Calculated properties

Calculations on SiH3Cl* → SiH2Cl* + H* on Mo3Si(110), Si-terminated, 3.7 N(CH3)2 nm⁻² precoverage (surface cell area 1.35 nm²) with rev-vdW-DF2 (remark: the layer rearranges into a higher form than its reference, and a lower one may exist; the search may have missed a lower arrangement of the layer) yield a Si-H distance in the transition state (breaking bond) of 2.24 Å, a magnitude of the transition state's imaginary frequency (rigid slab) of 314 cm-1, a net Bader charge on the adsorbate in the transition state of -0.64 e and a zero-point correction to the forward barrier of -0.06 eV. With HSE06 on r²SCAN+rVV10 geometries, we obtain for non-polar orthorhombic (Pbcn) Hf0.5Zr0.5O2 with Se on 3.12% of the anion sites (zero external stress, random alloy modelled by one Hf16Zr16O62Se2 SQS) (remark: not checked against measurements) an energy relative to the polar Pca21 phase of -29.9 meV per formula unit. With r²SCAN, we obtain for zinc at the coincidence-lattice interface between Mo(110) and bcc Ta(110) (one solute atom per 0.63 nm², with Ta strained 1.1% and 1.1% to fit a 9:8 surface-cell match at 19.5° rotation) (remark: this method missed its lab check; an idealized interface, with no sites tried inside the Ta; an atom of the conductor has entered the other material) a Rice-Wang change in the work of separation per solute atom (negative if embrittling) (solute on the Mo fracture surface) of -1.40 eV and a change in the work of separation per area (solute on the Mo fracture surface) of -0.36 J/m². Calculations on the Sb(O2)(OH)5²⁻ ion in water solution (octahedral, singlet, ligand bound by 1 O; ligand, in any protonation state: peroxide) with B3LYP-D4/C-PCM with no outer waters yield a highest harmonic wavenumber of 3786 cm-1. Calculations on an O atom (bonded to 4 In; 2.97 Å from the defect) at interstitial H (charge -1; as a hydroxyl; nearest metals In at 2.5 Å, In at 2.5 Å, Ga at 2.5 Å, Ga at 2.6 Å and In at 2.6 Å) in a-In-Ga-O (cation ratio In:Ga = 1:2) with HSE06 on r²SCAN geometries (remark: such values missed their lab check; a learned potential made the glass; metals trap two of the electrons, and in HSE06 such forms are almost never as stable as charge +1) yield a quadrupole coupling C_Q of ¹⁷O of -3.14 MHz. Calculations on Ge on Si's site next to Hf on Si's site in β-Si3N4 (P63/m) (net spin 1 μB at charge -1 and 0 μB at charge -2, in a metastable form at charge -2) with DD-r²SCAN (remark: one charge is never the lowest (negative U); such values missed their lab check) yield a vertical photoionization energy (electron release from charge -2) of 2.86 eV and a vertical emission energy if radiative (hole capture at charge -2) of 4.09 eV. With harmonic transition-state theory on rev-vdW-DF2, we obtain for the dissociation of adsorbed MoF5 into adsorbed MoF4 and F on CO-precovered Mo(110) (10.7 CO per nm²) (surface cell area 1.12 nm²) (remark: this method missed its lab check on clean surfaces' barriers; any barrier to entering the layer is left out; may be too fast, as any rise to the separated fragments isn't counted) a log10 of the reaction probability per collision from the gas (300 °C, if the layer doesn't block it) of 0.0. With RPBE on r²SCAN geometries, we obtain for the recoil ejection of OH from the surface of rearranged form of amorphous HfO2 with F, then modified (added HF: 0.8 per nm²) (kick along the outward normal to the group OH as a whole, which has 2 O-Hf bonds to the surface and whose O lies 2.52 Å below the highest atom, 1.19 nm² cell at 0 K) (remark: not checked against measurements; a learned potential made the glass) a frozen-atom removal energy (to take neutral OH far away with every atom frozen) of 5.92 eV. With r²SCAN, we obtain for N on O's site next to a vacancy of Al in rhombohedral LaAlO3 (R-3c) (charge +2, C1 symmetry, local vibrational mode: the highest of 3 found about its light atoms) (remark: its lab check passed, but had no case like this) a harmonic wavenumber of 1262 cm-1 and a harmonic wavenumber (¹⁵N in place of ¹⁴N at the defect's N) of 1241 cm-1. With PBEsol, we obtain for Ni5 supported on trimethylsilylated α-cristobalite SiO2(101) with OSiMe3 and OH surface densities of 2.4 and 2.4 nm⁻², respectively (unreacted with the surface) (remark: the same calculation in r2SCAN+rVV10 missed its lab check; may include a change of the surface itself; an atom lies within the surface; rests on an intact structure that is metastable against reacting with the surface; the flat form isn't level) an energy of the heaped or upright form less the flat-lying form of -0.47 eV. Calculations on the reaction Ta-N + H2S → Ta-SH + H-N of one molecule with one Ta-N bond in glassy Ta3N5 (for one 2.09 Å bond chosen as representative, with 5 N around the Ta under attack and 4 Ta around the leaving N, at 97°, 99° and 148° to the bond) with r²SCAN+rVV10 (remark: this method missed its lab check on reaction energies; a learned potential made the glass; other bonds change too; the search is unsure in glasses with a metal; the attacked bond doesn't fully break) yield a free energy of reaction (each gas at 1 bar, 25 °C) of 1.95 eV, a free energy of reaction (each gas at 1 bar, 400 °C) of 2.62 eV and a free energy of reaction (each gas at 1 bar, 900 °C) of 3.47 eV. With RPBE ΔSCF on r²SCAN+rVV10 geometries, we obtain for a C atom (bonded to H and 2 C, and to W of the surface; C-C 1.50 to 1.52 Å, C-surface W 2.24 Å; one of 2 alike) of intact adsorbed RuCp2 on adsorbate-free W (110) facet (surface coverage 0.88 nm⁻²) (remark: its lab check passed, but had no case like this; partly dissociated, with a bond stretched by over 18%) a core-level C 1s binding energy (from the Fermi level, calibrated to one measured line) of 283.79 eV. With r²SCAN-D4//ωB97X-D3(BJ), we obtain for the gas-phase dissociative ionization e⁻ + MoCl5(thf) → MoCl5⁺ + THF + 2 e⁻ (thf: tetrahydrofuran) (remark: not checked against measurements) a thermochemical threshold energy at 0 K of 9.76 eV. Calculations on an interstitial S atom in cubic elemental tantalum (No. 229) (minimum-energy position, CN = 6 (S–Ta), via dissociation of H2S into dissolved S and free H2) with RPBE on rescaled r²SCAN geometries (remark: not checked against measurements) yield a solution energy (without zero-point energy) of 0.28 eV and a solution energy (with zero-point energy from r2SCAN) of 0.23 eV. With rev-vdW-DF2, we obtain for the band of the bend of SiH bonded to three Si (2 modes per cell) at the reacting site after the step Ge2H6(g) → Ge2H5* + H* (at the two atoms of one dimer (bare Si and bare Si)) on otherwise H-covered Si(001)-2×1 (2.4 nm² cell) (remark: the product may have lower forms) a harmonic wavenumber (intensity-weighted mean) of 594 cm-1. With LDA, we obtain for S-substituted rutile TiO2 (1 S_O per 16-f.u. cell) (stress-free, space group Fmm2, the ideal rutile cell's axes a ≤ b) (remark: not checked against measurements; the rutile cell can't hold a distortion that may lower it; undoped rutile TiO2 comes out much too soft; includes local shifts around the defects) a mean polar displacement of Ti along a of 0.009 Å, a mean polar displacement of Ti along b of 0.009 Å and a mean polar displacement of Ti along c of 0.000 Å. Calculations on a complex of a Li dopant on a Ga site and a Mg dopant on a Ga site in gallium mononitride (spin state with total moment 2 μB for defect charge -1 and 1 μB for defect charge -2) with HISS (remark: the pair isn't bound at some charges; such barriers missed their lab check, and real ones can be far lower) yield a Marcus capture barrier (electron capture at charge -1) of 0.96 eV and a Marcus capture barrier (hole capture at charge -2) of 0.09 eV. With LDA on PBEsol geometries, we obtain for amorphous Ru36Ta54N10 (melt-quenched) (remark: a learned potential made the glass) a density of states at the Fermi level of 0.71 states/(eV atom). Calculations on the acetic acid-assisted hydrolysis of the Si-N bond of Si(NH2)3-N(SiH3)2 (a cluster model of silicon nitride) in aqueous solution (microsolvated by 3 extra waters, 1 mol/L etchant, associative route) with ωB97M-V/SMD//B3LYP-D4 (remark: this method missed its lab check) yield a Gibbs energy of the product complex relative to the separated reactants (25 °C) of -83.3 kJ/mol. With harmonic transition-state theory on r²SCAN+rVV10//rev-vdW-DF2, we obtain for the reaction Rh(acac)(CO)2* + H* → Rh(CO)2* + Hacac* on Rh(111) (Hacac: acetylacetone (enol), acac: acetylacetonate) (remark: the same calculation in rev-vdW-DF2 missed its lab check on barriers; a ligand is bound by another atom than usual; the saddle is only one stage's, and another may be higher; DFT didn't follow the whole path; the slab's lower magnetic state isn't used) a log10 of the backward rate constant in s⁻¹ (300 °C, per site at unit coverages) of 4.4. With r²SCAN, we obtain for a complex of a Be dopant on an Al site and an interstitial H atom in aluminium arsenide (charge 0, C3v symmetry, local vibrational mode: the 2nd highest of 5, 2-fold degenerate) an isotope shift of the harmonic wavenumber (D in place of the defect's H) of -3.8 cm-1 and a harmonic H/D wavenumber ratio (D in place of the defect's H) of 1.007. With r²SCAN+rVV10, we obtain for a (111)-oriented SrTiO3/BaZrO3 perovskite superlattice (alternating 2 and 2 cation planes, zero stress) (remark: not checked against measurements) an energy relative to 0.5 perovskite SrTiO3 + 0.5 perovskite BaZrO3 of 166.4 meV per formula unit. Calculations on O-doped SiGe (F-43m, 3.7×10²⁰ cm⁻³, 1.56% of Ge sites substituted) (ordered alloy, periodic array of neutral dopants, at the undoped r2SCAN lattice, site symmetry mm2, no spin-orbit coupling) with TASK on r²SCAN geometries (remark: not checked against measurements) yield a band velocity relative to the undoped band's (corrected for the array's band folding, conduction band, at the level that one electron per dopant would reach) of 0.98, a spectral weight kept by the unfolded band (conduction band, at the level that one electron per dopant would reach) of 86 %, a share of the band on O (conduction band, at the level that one electron per dopant would reach) of 1.1 % and a share of the band on the replaced atom before doping (conduction band, at the level that one electron per dopant would reach) of 0.8 %. Calculations on V adatom on bare TiN(111), Ti-terminated with transition-state theory on r²SCAN+rVV10 with rev-vdW-DF2's prefactor (remark: this method missed its lab check on barriers; the program warned about an electronic state; the slab's magnetism may be an artefact; only a scale, as the barrier is under 3 kT) yield a rate per path of hopping in the easiest direction (250 °C) of 1.3e+11 s⁻¹ and a rate per path of hopping in the easiest direction (400 °C) of 2.4e+11 s⁻¹.